DFT results

Crystal	Space group	Functional	Result
WRuO5	P4/mmm, #123	r2SCAN meta-GGA	mean density of states in a window of roughly ±0.4 eV centred on EF 0.352 states/eV per atom; electron spin polarization in an energy window around EF 23.44 %; highest spin magnetic moment among all atomic sites 1.044 μ_B
SnTiTe4	P-3m1, #164	DFT (PBE)	mean density of states in a window of roughly ±0.4 eV centred on EF 0.571 states/eV per atom